Within MACE-MPA-0+D3(BJ) (machine-learned potential), a neutral vacancy on the O sublattice (V_O) (6-fold site) in hexagonal Pm2O3 (O-rich case, periodic cell with 30 atoms) is found to have an energy of formation of 6.17 eV.